Calculated properties

formula & space group & system & theory & remark & result \\
\hline
Hf$_{2}$ZrSnSe$_{8}$ & P3m1, trigonal & sheared by +3.6% between the [11$\bar{2}$0] and [0001] axes & r2SCAN+D3(BJ) & - & lowest optical phonon frequency at Γ (imaginary shown as negative) 11.82 cm-1 \\
La$_{6}$As$_{2}$SbBi$_{3}$ & C2/m, monoclinic & - & r²SCAN & - & formation energy from the elements -1.50 eV/atom \\
CrHfAs$_{2}$ & P$\bar{3}$m1, trigonal & ε$_{biax}$ = -1% in the (0001) plane & N12 & - & net magnetic moment μ 0.00 μ_B/atom \\
RbCs2K2F5 & C2/m & - & r²SCAN & - & average electron effective mass 0.47 m_0 \\
Al$_{5}$N$_{4}$Sb & I$\bar{4}$m2, tetragonal & - & SCAN & - & D(E) averaged from about 0.2 eV below to about 0.2 eV above E$_{F}$ 0.211 states/eV per atom \\
scandium disilicate & P2$_{1}$/c, monoclinic & lattice parameters set to Y$_{2}$Si$_{2}$O$_{7}$ values & r²SCAN & without LO-TO splitting & maximum zone-center phonon frequency (no LO-TO splitting) 1120 cm-1 \\
Y$_{10}$CuAu & I4/mmm, tetragonal & - & HSE & - & D(E) averaged from about 0.4 eV below to about 0.4 eV above E$_{F}$ 1.166 states/eV per atom \\
MgLaCuAu & R3m, rhombohedral & lattice parameters set to MgLaPtAu values & r²SCAN & - & (ρλ)_ab 9.964 10⁻¹⁶ Ω m²; product of resistivity and electron mean free path along the c direction 23.62 10⁻¹⁶ Ω m² \\
MgZn$_{3}$Te$_{3}$Se & Amm2, orthorhombic & - & r²SCAN & - & average electron effective mass 0.13 m_0 \\
CaCrBr$_{5}$Cl & P1, triclinic & - & rVV10 & - & atomic volume 28.2 A^3/atom \\
CoPdNi$_{2}$ & P4/mmm, tetragonal & - & r²SCAN & - & atomic volume 11.9 A^3/atom \\
W3Cr5 & P4/mmm & - & MACE-MPA-0 (machine-learned potential) & - & atomic volume 13.5 A^3/atom \\